Computed values

When CsRb4Tl3Sn8O12 [R3, No. 146] is calculated with r²SCAN, the magnetic moment is 0.00 μ_B/atom.
When CsNbN2 [I-42d, No. 122] is calculated with r2SCAN+rVV10, the magnetic moment is 0.00 μ_B/atom.
We ran r2SCAN+rVV10 on Na5WSbSe8 [Pnc2] and found that its magnetic moment is 0.00 μ_B/atom.
When FeTiTaO6 [Fdd2] is calculated with r2SCAN+U, the magnetic moment is 0.00 μ_B/atom.
We ran r²SCAN on W8ZnSi [P4/nmm] and found that its magnetic moment is 0.00 μ_B/atom.
We ran r²SCAN on CoAu3Sb8 [R-3, No. 148] and found that its magnetic moment is 0.00 μ_B/atom.
When W2B2C [P63/mmc] is calculated with r²SCAN, the magnetic moment is 0.00 μ_B/atom.
We ran r2SCAN+rVV10 on BaSb3 [C2/m, No. 12] and found that its magnetic moment is 0.00 μ_B/atom.
We ran HSE06+D3 on K2SeS4 [P-4, No. 81] and found that its magnetic moment is 0.00 μ_B/atom.
When KLa4InTe4 [P2/m] is calculated with r2SCAN+rVV10, the magnetic moment is 0.00 μ_B/atom.
We ran r2SCAN+rVV10 on CsBO2 [P41212] and found that its magnetic moment is 0.00 μ_B/atom.
When La2InGe2 [P4/mbm, No. 127] is calculated with r²SCAN, the magnetic moment is 0.00 μ_B/atom.